With r²SCAN with HSE06 band edges, we obtain for a native Ta interstitial (Ta_i) in BiTaO4 (bismuth tantalate) [Pnna] (remark: further charges may be stable) an E(5+/+) - E_VBM of 3.03 eV and an E_CBM - E(5+/+) of 1.42 eV.
Calculations on the (101) surface plane of intermetallic LaTiNbIr2 [I-4m2] (top layer La, then Nb) with DFT (r2SCAN) yield a WF of 2.75 eV.
Calculations on the (110) surface plane of Ru2HfSi (ruthenium hafnium silicide) [Fm-3m] (top layer Ru2HfSi, then Ru2HfSi) with DFT (r2SCAN) yield a Δz of surface Ru (positive away from the slab center) of -0.10 angstrom, a Δz of surface Hf (positive away from the slab center) of 0.13 angstrom and a Δz of surface Si (positive away from the slab center) of -0.07 angstrom.
Calculations on Ca and Ru on each other's sites in Ca3Ru2O7 [Cmc21] (charge: 0) with DFT (r2SCAN) yield an energy required to interchange two atoms on nearby lattice sites of 2.15 eV.
With hybrid DFT (HSE06), we obtain for Cl on S's site in α-YSF [P4/nmm] an E(+/0) - E_VBM of 2.26 eV and an E_CBM - E(+/0) of 0.02 eV.
Calculations on the (1-12) surface plane of ordered GeSe0.25S0.75 [P-1] (top layer SeS, then 2 S) with r²SCAN+rVV10 yield a surface energy γ of 0.39 J m⁻².
Calculations on the (110) surface plane of Ti3Co5B2 (titanium cobalt boride) [P4/mbm] (top layer a half layer of Ti, then TiCo2) with DFT (r2SCAN) yield a Δz of surface Ti (positive away from the slab center) of -0.06 angstrom.
With hybrid DFT (HSE06), we obtain for the (101) surface plane of Sr7GeN6 [Pbcn] (top layer Sr, then Sr and SrN, from the bulk band edges) an E_vac − E_VBM of 2.55 eV.
Calculations on the (11-1) surface of Ta5Se8 [C2/m] (ending in Se over Se and TaSe2) with DFT (r2SCAN) yield a sphere-integrated magnetic moment of the topmost tantalum atoms of 0.03 μ_B.
Calculations on a vacancy on the In sublattice (V_In) in cubic spinel zinc indium sulfide (growth conditions giving the lowest defect formation energy) with r²SCAN with HSE06 band edges (remark: further charges may be stable) yield a midgap formation energy of 2.63 eV.
With hybrid DFT (HSE06), we obtain for the (01-120) surface of HgGa4Sb4Te [R3m] (ending in HgGa4Sb4Te over HgGa4Sb4Te, from the bulk band edges) a CBM depth below vacuum of 4.36 eV.
With DFT (r2SCAN), we obtain for the (210) surface plane of Ca2BN2H [Pnma] (top layer N, then H, from the bulk band edges) an E_vac − E_VBM of 4.64 eV.